Relaxed structures from a DFT study of interstitial O at the threading mixed (a+c) dislocation in AlN (P63mc)

They can include metastable forms and reference structures, such as a clean host or a free molecule. Learned potentials proposed many of the starting structures, and made any amorphous part.

The defect in the dipole's cell (Al336N336O), relaxed in r2SCAN:
673
Lattice="18.421 -18.8895 1.8583 18.7425 18.8895 -2.6399 0 0 9.9566" pbc="T T T"
N 22.896 11.657 -1.545
N 16.71 11.751 -1.464
Al 27.485 7.234 -1.407
N 19.835 11.7 -1.421
Al 25.937 9.854 -1.269
N 21.571 14.377 -1.273
N 15.362 14.507 -1.294
Al 13.492 9.956 -1.16
N 18.497 14.422 -1.227
Al 24.433 7.208 -1.08
Al 26.068 4.576 -1.044
Al 15.109 7.212 -1.003
Al 22.875 9.873 -0.999
Al 24.464 12.521 -1.018
N 20.404 17.102 -0.962
Al 18.258 7.219 -0.886
Al 21.366 7.203 -0.911
Al 16.654 9.927 -0.941
Al 19.787 9.897 -0.89
Al 15.144 12.658 -0.914
N 17.328 17.162 -0.938
Al 27.894 2.023 -0.767
Al 16.833 4.52 -0.801
Al 19.957 4.521 -0.771
Al 23.035 4.52 -0.843
Al 18.307 12.603 -0.783
Al 21.411 12.571 -0.817
Al 31.41 1.246 -0.651
Al 24.845 1.848 -0.676
Al 34.506 1.001 -0.621
Al 18.679 1.822 -0.581
Al 21.766 1.82 -0.606
Al 17.002 15.342 -0.566
Al 20.091 15.288 -0.562
Al 29.588 -0.505 -0.517
Al 23.582 -0.879 -0.391
Al 26.658 -0.809 -0.398
N 31.876 4.681 -0.293
Al 18.923 18.016 -0.256
Al 9.445 0.453 -0.072
Al 33.416 3.71 -0.081
Al 28.631 -3.481 0.035
N 7.098 4.412 -0.016
Al 6.559 0.779 0.057
Al 3.505 0.869 0.069
Al 13.179 -3.683 0.234
N 28.976 4.644 0.332
N 8.833 7.093 0.295
Al 5.434 3.537 0.39
N 10.398 9.903 0.437
Al 30.329 -6.114 0.472
N 10.378 4.27 0.476
N 27.436 7.25 0.473
N 8.721 -4.67 0.634
Al 8.624 3.433 0.601
N 11.966 7.119 0.646
N 25.897 9.88 0.616
Al 11.767 -6.375 0.709
Al 30.549 3.887 0.733
Al 7.194 6.204 0.697
N 7.173 -7.278 0.792
N 26.053 4.556 0.837
N 24.413 7.21 0.806
N 13.515 9.958 0.758
Al 29.015 6.402 0.891
N 15.125 7.202 0.91
N 22.851 9.889 0.893
N 24.414 12.56 0.87
Al 10.255 -9.023 0.978
Al 10.275 -3.879 1
N 32.673 -1.563 0.958
N 13.679 4.415 0.961
N 23.044 4.507 1.049
Al 10.364 6.124 1.037
N 18.268 7.214 1.018
N 21.365 7.202 0.985
Al 27.471 9.006 1.042
N 16.663 9.934 0.967
N 19.779 9.908 1.01
N 15.156 12.683 0.997
N 27.941 1.948 1.118
N 16.854 4.501 1.107
N 19.973 4.509 1.129
N 18.289 12.626 1.12
N 21.376 12.599 1.079
Al 8.745 -6.418 1.204
N 5.828 -4.577 1.169
Al 32.349 -3.368 1.182
N 31.435 1.37 1.247
N 24.871 1.821 1.223
Al 11.934 8.976 1.184
N 34.513 1.046 1.283
N 12.504 1.613 1.327
N 15.607 1.766 1.312
N 18.701 1.804 1.321
N 21.789 1.803 1.295
Al 25.981 6.343 1.31
Al 13.506 11.801 1.342
N 20.032 15.325 1.335
N 16.928 15.369 1.328
N 29.566 -0.545 1.359
Al 27.622 3.74 1.393
Al 13.556 6.263 1.413
Al 24.408 8.984 1.372
N 7.8 -1.971 1.5
N 20.519 -0.906 1.527
N 23.599 -0.9 1.509
N 26.665 -0.844 1.498
Al 12.162 3.442 1.538
Al 22.927 6.305 1.544
Al 15.073 9.033 1.455
Al 22.913 11.652 1.544
N 4.736 -1.836 1.61
N 11.322 -1.332 1.632
N 14.352 -0.994 1.634
N 17.436 -0.916 1.566
Al 34.294 -0.782 1.638
Al 24.614 3.63 1.64
Al 16.712 6.321 1.595
Al 19.837 6.314 1.634
Al 18.22 9.018 1.584
Al 21.332 8.991 1.556
Al 16.692 11.733 1.609
N 18.87 18.057 1.641
N 22.326 -14.388 1.713
N 19.211 -14.336 1.733
Al 7.389 -3.752 1.731
N 19.236 -3.613 1.749
N 22.329 -3.617 1.723
Al 15.322 3.586 1.715
Al 19.831 11.689 1.658
Al 15.279 14.467 1.738
N 25.453 -3.592 1.778
Al 31.325 -0.514 1.781
N 9.418 0.485 1.791
Al 18.449 3.617 1.773
Al 21.548 3.612 1.751
N 33.39 3.783 1.789
Al 18.46 14.398 1.841
Al 21.554 14.357 1.81
N 16.155 -14.268 1.894
N 20.931 -11.687 1.873
N 24.077 -11.74 1.927
N 22.543 -9.022 1.929
N 20.931 -6.317 1.87
N 24.052 -6.324 1.901
N 16.171 -3.633 1.862
N 6.566 0.818 1.947
Al 23.371 0.917 1.933
Al 26.475 0.992 1.873
Al 29.581 1.375 1.916
Al 18.852 -17.972 1.96
N 17.835 -11.644 1.976
N 19.426 -8.992 1.957
N 25.686 -9.034 2.045
N 17.838 -6.308 1.959
Al 4.404 -3.644 1.986
N 28.659 -3.493 1.971
Al 14.129 0.836 2.008
N 3.521 0.898 1.967
Al 17.197 0.9 1.988
Al 20.28 0.908 1.971
Al 33.044 2.002 2.046
N 16.34 -8.98 2.132
N 27.196 -6.273 2.066
N 13.153 -3.759 2.101
Al 17.3 17.129 2.135
Al 20.377 17.076 2.113
Al 20.736 -15.295 2.22
N 14.776 -6.342 2.184
Al 19.013 -1.801 2.204
Al 22.095 -1.799 2.175
Al 25.185 -1.764 2.182
Al 28.289 -1.64 2.173
Al 11.177 0.523 2.176
Al 17.668 -15.251 2.305
N 14.768 -11.607 2.251
Al 15.946 -1.823 2.281
Al 9.491 -1.486 2.334
Al 6.352 -1.018 2.282
Al 3.255 -0.923 2.343
N 5.455 3.571 2.297
Al 22.472 -12.618 2.424
N 30.378 -6.132 2.417
Al 20.803 -4.507 2.37
Al 23.913 -4.5 2.383
Al 12.901 -1.969 2.395
Al 19.374 -12.579 2.455
Al 20.979 -9.904 2.51
Al 24.098 -9.935 2.549
N 13.266 -8.975 2.45
Al 19.399 -7.2 2.522
Al 22.496 -7.214 2.486
Al 17.735 -4.506 2.45
Al 27.075 -4.426 2.497
N 8.64 3.438 2.492
N 30.417 3.704 2.501
Al 16.318 -12.534 2.647
Al 17.898 -9.879 2.62
Al 25.63 -7.203 2.583
N 11.716 -6.345 2.588
N 7.219 6.219 2.606
N 11.725 -11.599 2.671
Al 27.238 -9.955 2.736
Al 16.342 -7.203 2.692
Al 14.718 -4.552 2.653
Al 8.198 1.594 2.65
Al 5.117 1.742 2.66
Al 2.037 1.804 2.668
Al 28.778 -7.136 2.816
N 10.148 -3.662 2.771
Al 31.96 4.604 2.816
N 28.958 6.358 2.772
Al 14.839 -9.855 2.882
N 10.205 -8.998 2.859
Al 30.34 -4.292 2.943
N 27.424 8.978 2.926
Al 13.297 -12.481 3.045
Al 13.296 -7.21 3.011
N 32.131 -3.455 3.049
Al 7.1 4.372 3.047
N 10.418 6.124 2.959
N 8.69 -6.364 3.083
Al 11.706 -4.556 3.103
N 11.97 8.961 3.103
N 25.929 6.31 3.196
Al 11.788 -9.856 3.268
N 27.525 3.667 3.259
N 13.586 6.247 3.324
N 24.371 8.966 3.261
N 13.541 11.804 3.261
N 12.144 3.451 3.43
N 22.888 6.281 3.439
Al 8.8 7.077 3.357
N 15.095 9.028 3.367
N 22.897 11.657 3.434
Al 10.264 -7.251 3.451
N 34.24 -0.76 3.525
N 24.55 3.591 3.532
Al 29.093 4.613 3.451
N 16.71 6.306 3.501
N 19.814 6.298 3.534
N 18.218 9.019 3.488
N 21.313 8.984 3.452
Al 10.355 9.879 3.504
N 16.707 11.756 3.519
N 7.288 -3.665 3.596
N 15.301 3.565 3.621
N 21.501 3.581 3.65
Al 10.419 4.296 3.561
Al 27.487 7.233 3.571
N 19.836 11.7 3.557
N 31.295 -0.543 3.656
N 18.416 3.592 3.677
Al 11.948 7.126 3.707
Al 25.938 9.853 3.709
N 18.516 14.423 3.744
N 21.577 14.377 3.703
N 15.413 14.541 3.654
Al 8.84 -4.628 3.752
N 23.321 0.88 3.834
N 26.423 0.95 3.775
N 29.531 1.307 3.805
Al 13.5 9.947 3.819
N 18.865 -17.943 3.861
Al 7.221 -7.26 3.89
N 4.334 -3.598 3.877
N 14.102 0.801 3.903
N 17.161 0.866 3.888
N 20.236 0.875 3.872
N 33.026 2.045 3.926
Al 26.068 4.577 3.934
Al 24.434 7.208 3.898
Al 32.647 -1.637 4.037
Al 13.656 4.457 4.022
Al 15.11 7.211 3.975
Al 16.653 9.93 4.039
Al 22.876 9.872 3.979
Al 24.465 12.521 3.96
N 20.41 17.104 4.015
N 17.339 17.174 4.042
N 20.751 -15.268 4.122
N 18.97 -1.835 4.103
N 22.052 -1.833 4.077
N 25.144 -1.802 4.084
N 28.231 -1.694 4.077
N 11.158 0.553 4.051
Al 23.035 4.52 4.135
Al 18.258 7.22 4.092
Al 21.366 7.203 4.067
Al 19.787 9.898 4.088
Al 15.148 12.69 4.063
N 17.671 -15.221 4.2
N 15.904 -1.863 4.177
N 9.432 -1.38 4.235
N 6.293 -0.963 4.184
N 3.198 -0.876 4.243
Al 27.89 2.023 4.209
Al 16.834 4.52 4.178
Al 19.956 4.522 4.207
Al 18.31 12.606 4.194
Al 21.412 12.571 4.16
N 22.482 -12.597 4.327
Al 5.84 -4.599 4.267
N 17.69 -4.535 4.344
N 20.765 -4.532 4.269
N 23.873 -4.528 4.287
N 12.881 -2.024 4.274
Al 31.399 1.242 4.32
Al 24.841 1.85 4.301
N 19.37 -12.561 4.351
N 20.97 -9.898 4.409
N 19.371 -7.211 4.417
N 22.481 -7.225 4.389
N 27.007 -4.473 4.405
Al 34.496 0.992 4.353
Al 12.505 1.679 4.397
Al 15.59 1.796 4.386
Al 18.678 1.822 4.397
Al 21.764 1.821 4.373
Al 17.04 15.348 4.414
Al 20.102 15.289 4.415
N 16.3 -12.512 4.533
N 17.875 -9.873 4.512
N 24.104 -9.932 4.456
N 25.629 -7.223 4.495
N 14.655 -4.589 4.536
Al 29.567 -0.507 4.471
N 8.146 1.659 4.541
Al 17.381 -17.031 4.588
N 16.297 -7.218 4.581
Al 7.747 -2.044 4.599
Al 17.419 -0.893 4.644
Al 20.496 -0.888 4.605
Al 23.572 -0.878 4.589
Al 26.635 -0.798 4.58
N 1.992 1.846 4.567
N 5.076 1.79 4.559
N 27.256 -9.975 4.653
N 28.781 -7.194 4.736
Al 4.705 -1.867 4.687
Al 11.293 -1.212 4.727
Al 14.338 -0.951 4.71
N 31.871 4.672 4.682
Al 18.934 18.021 4.724
Al 19.248 -14.37 4.816
Al 22.347 -14.418 4.788
N 14.799 -9.863 4.768
N 30.047 -4.479 4.84
Al 19.219 -3.596 4.829
Al 22.298 -3.6 4.799
Al 25.388 -3.571 4.847
N 13.251 -12.503 4.922
N 13.238 -7.239 4.895
Al 20.921 -6.306 4.948
Al 16.169 -3.607 4.948
Al 9.445 0.453 4.907
Al 33.413 3.704 4.895
Al 16.213 -14.309 4.986
Al 24.071 -11.753 4.996
Al 20.945 -11.7 4.951
Al 19.436 -8.991 5.039
Al 22.536 -9.021 5.004
Al 17.843 -6.296 5.043
Al 24.027 -6.312 4.975
N 11.621 -4.636 4.971
Al 28.431 -3.438 5.04
Al 6.558 0.778 5.035
Al 3.502 0.869 5.047
N 7.097 4.412 4.963
Al 17.869 -11.659 5.062
N 11.74 -9.881 5.149
Al 25.662 -9.038 5.112
Al 27.156 -6.265 5.136
Al 16.367 -8.979 5.221
Al 13.179 -3.683 5.213
Al 14.823 -11.631 5.345
N 10.206 -7.283 5.331
Al 14.797 -6.322 5.279
N 28.986 4.635 5.313
N 8.833 7.093 5.274
Al 5.433 3.537 5.368
N 10.394 9.904 5.42
Al 13.31 -8.988 5.545
Al 30.289 -6.269 5.505
N 10.378 4.27 5.455
N 27.439 7.246 5.451
N 8.722 -4.67 5.612
Al 8.624 3.433 5.579
N 11.966 7.118 5.625
N 25.898 9.879 5.594
Al 11.767 -6.376 5.688
Al 30.556 3.863 5.721
Al 7.193 6.204 5.676
N 13.522 9.953 5.736
Al 11.786 -11.628 5.77
N 7.174 -7.279 5.77
N 26.054 4.556 5.815
N 24.414 7.209 5.785
N 24.415 12.56 5.848
O 30.916 -3.85 5.892
N 32.726 -1.485 5.936
N 13.679 4.415 5.939
Al 29.018 6.395 5.868
N 15.126 7.2 5.888
N 16.664 9.934 5.946
N 22.852 9.888 5.871
Al 10.256 -9.024 5.956
Al 10.276 -3.879 5.978
N 23.044 4.507 6.028
Al 10.364 6.124 6.015
N 18.268 7.214 5.996
N 21.365 7.202 5.963
Al 27.472 9.003 6.02
N 19.78 9.907 5.988
N 15.159 12.7 5.972
N 5.83 -4.578 6.147
N 27.939 1.948 6.094
N 16.854 4.5 6.086
N 19.973 4.508 6.108
N 18.294 12.627 6.097
N 21.378 12.598 6.057
Al 8.746 -6.419 6.182
N 31.422 1.401 6.214
N 24.868 1.824 6.201
Al 11.935 8.977 6.162
Al 32.543 -3.272 6.296
N 29.565 -0.536 6.342
N 34.521 1.073 6.259
N 12.504 1.613 6.305
N 15.607 1.766 6.29
N 18.701 1.804 6.299
N 21.788 1.803 6.274
Al 25.982 6.343 6.288
Al 13.511 11.797 6.329
N 20.046 15.326 6.315
N 16.972 15.371 6.318
Al 27.623 3.74 6.37
Al 13.556 6.263 6.392
Al 15.074 9.031 6.437
Al 24.409 8.983 6.35
N 17.335 -16.992 6.483
N 7.801 -1.971 6.478
N 17.435 -0.916 6.544
N 20.517 -0.906 6.506
N 23.594 -0.899 6.488
N 26.653 -0.831 6.472
Al 12.162 3.442 6.516
Al 22.927 6.305 6.523
Al 21.333 8.99 6.534
Al 22.914 11.651 6.522
N 4.738 -1.835 6.588
N 11.322 -1.332 6.61
N 14.352 -0.994 6.612
Al 34.325 -0.744 6.633
Al 24.614 3.632 6.619
Al 16.713 6.32 6.574
Al 19.837 6.314 6.612
Al 18.22 9.018 6.563
Al 16.694 11.735 6.581
Al 19.833 11.687 6.636
N 18.884 18.061 6.62
N 22.325 -14.389 6.692
N 19.209 -14.338 6.711
Al 7.391 -3.752 6.708
N 19.233 -3.613 6.728
N 22.321 -3.618 6.703
Al 15.322 3.586 6.693
Al 21.548 3.612 6.729
N 20.929 -6.318 6.848
N 16.17 -3.633 6.841
N 25.429 -3.594 6.753
Al 31.332 -0.498 6.755
N 9.418 0.485 6.769
Al 18.45 3.617 6.752
N 33.387 3.794 6.767
Al 18.483 14.395 6.828
Al 21.562 14.356 6.789
Al 15.336 14.474 6.756
Al 18.847 -17.974 6.937
N 16.152 -14.272 6.872
N 20.93 -11.688 6.851
N 24.077 -11.74 6.905
N 19.425 -8.993 6.936
N 22.542 -9.023 6.907
N 17.837 -6.309 6.938
N 24.048 -6.325 6.881
N 28.532 -3.45 6.914
N 6.567 0.818 6.925
N 3.522 0.899 6.945
Al 20.28 0.908 6.949
Al 23.37 0.918 6.912
Al 26.471 0.998 6.854
Al 29.576 1.375 6.9
N 17.833 -11.646 6.954
N 25.685 -9.035 7.023
N 27.194 -6.269 7.046
Al 4.408 -3.644 6.964
Al 14.129 0.836 6.986
Al 17.197 0.9 6.967
Al 33.042 2.014 7.027
N 16.34 -8.981 7.11
N 13.152 -3.759 7.079
Al 17.318 17.134 7.117
Al 20.385 17.076 7.093
Al 20.734 -15.296 7.198
N 14.767 -11.61 7.23
N 14.776 -6.342 7.163
Al 19.012 -1.801 7.183
Al 22.093 -1.8 7.155
Al 25.182 -1.764 7.16
Al 28.273 -1.625 7.164
Al 11.177 0.523 7.154
Al 17.665 -15.255 7.282
Al 20.8 -4.508 7.35
Al 15.945 -1.823 7.259
Al 9.491 -1.487 7.312
Al 6.354 -1.018 7.26
Al 3.259 -0.922 7.322
N 5.456 3.572 7.275
Al 19.372 -12.581 7.433
Al 22.472 -12.619 7.403
N 13.266 -8.976 7.429
N 30.377 -6.183 7.401
Al 17.734 -4.506 7.429
Al 23.904 -4.501 7.366
Al 12.901 -1.969 7.373
Al 20.978 -9.905 7.488
Al 24.097 -9.935 7.528
Al 19.398 -7.201 7.5
Al 22.495 -7.215 7.465
Al 27.057 -4.418 7.502
N 8.64 3.439 7.47
N 30.417 3.716 7.493
Al 16.317 -12.537 7.625
N 11.726 -11.602 7.649
Al 17.897 -9.88 7.598
Al 25.63 -7.203 7.56
N 11.716 -6.345 7.566
Al 14.717 -4.553 7.631
Al 8.198 1.595 7.629
Al 5.119 1.743 7.638
Al 2.04 1.806 7.647
N 7.221 6.222 7.585
Al 27.236 -9.955 7.719
Al 16.341 -7.204 7.67
N 10.149 -3.662 7.749
N 28.956 6.362 7.749
N 10.205 -8.999 7.837
Al 28.777 -7.131 7.828
Al 30.444 -4.271 7.826
Al 31.96 4.614 7.798
Al 14.838 -9.857 7.86
N 10.419 6.125 7.938
N 27.423 8.979 7.904
Al 13.295 -12.488 8.022
Al 13.296 -7.211 7.989
Al 7.101 4.374 8.026
N 8.691 -6.364 8.061
Al 11.706 -4.557 8.082
N 32.323 -3.346 8.113
N 11.972 8.963 8.079
Al 11.788 -9.858 8.246
N 27.524 3.666 8.236
N 25.929 6.31 8.175
N 24.371 8.966 8.239
N 13.543 11.805 8.248
N 13.585 6.247 8.302
Al 8.804 7.083 8.335
N 15.092 9.029 8.348
Al 10.264 -7.252 8.43
N 12.144 3.452 8.408
Al 29.087 4.619 8.428
N 22.888 6.281 8.417
N 21.313 8.984 8.43
N 34.269 -0.735 8.519
N 24.551 3.59 8.511
Al 10.42 4.297 8.539
N 16.709 6.307 8.48
N 19.814 6.298 8.513
N 18.219 9.017 8.466
Al 10.369 9.901 8.48
N 7.29 -3.666 8.574
N 31.322 -0.524 8.627
N 15.301 3.565 8.6
N 21.501 3.581 8.628
Al 8.841 -4.628 8.73
N 18.416 3.591 8.656
Al 11.947 7.13 8.684
N 18.867 -17.938 8.839
N 23.324 0.88 8.813
N 26.429 0.948 8.757
N 29.54 1.316 8.79
Al 7.222 -7.261 8.868
N 4.339 -3.598 8.855
N 14.103 0.801 8.882
N 17.162 0.866 8.866
N 20.238 0.874 8.85
N 33.032 2.055 8.909
Al 32.676 -1.633 9
N 11.158 0.553 9.029
Al 13.655 4.457 9
N 20.751 -15.266 9.1
N 18.973 -1.835 9.082
N 22.058 -1.832 9.056
N 25.157 -1.801 9.063
N 28.256 -1.687 9.063
N 17.673 -15.214 9.177
Al 5.843 -4.6 9.245
N 20.773 -4.53 9.249
N 15.905 -1.863 9.155
N 9.434 -1.381 9.214
N 6.295 -0.963 9.162
N 3.204 -0.875 9.221
N 19.372 -12.558 9.329
N 22.484 -12.595 9.305
N 17.692 -4.535 9.322
N 23.896 -4.522 9.273
N 12.882 -2.024 9.252
N 20.972 -9.896 9.387
N 24.107 -9.929 9.435
N 19.373 -7.209 9.396
N 22.486 -7.222 9.368
N 27.07 -4.453 9.418
Al 12.505 1.679 9.376
Al 15.591 1.796 9.364
N 16.301 -12.509 9.511
N 17.876 -9.871 9.49
N 25.639 -7.216 9.473
N 14.656 -4.588 9.515
N 8.147 1.659 9.52
N 1.996 1.847 9.545
N 5.078 1.79 9.537
Al 17.388 -17.02 9.569
N 27.263 -9.965 9.634
N 16.298 -7.216 9.559
Al 7.748 -2.045 9.577
Al 17.421 -0.892 9.622
Al 20.5 -0.888 9.583
N 14.8 -9.861 9.746
N 28.804 -7.159 9.737
Al 4.708 -1.868 9.666
Al 11.293 -1.212 9.706
Al 14.339 -0.951 9.688
Al 19.25 -14.367 9.794
Al 22.348 -14.416 9.766
N 30.29 -4.332 9.761
Al 19.223 -3.595 9.807
Al 22.31 -3.599 9.777
Al 25.429 -3.566 9.829
N 13.251 -12.497 9.9
Al 20.946 -11.699 9.93
N 13.238 -7.238 9.873
Al 20.924 -6.305 9.926
N 11.621 -4.636 9.95
Al 16.17 -3.607 9.926
Al 16.214 -14.305 9.965
Al 24.072 -11.75 9.975
Al 17.87 -11.657 10.041
Al 19.437 -8.99 10.017
Al 22.538 -9.019 9.982
Al 17.844 -6.295 10.021
Al 24.035 -6.309 9.953
N 11.74 -9.879 10.128
Al 25.666 -9.032 10.091
Al 27.17 -6.254 10.113
Al 16.368 -8.978 10.199
Al 14.823 -11.628 10.323
N 10.205 -7.282 10.309
Al 14.798 -6.322 10.257
Al 13.31 -8.986 10.523
Al 11.785 -11.626 10.748
N 17.343 -16.984 11.465
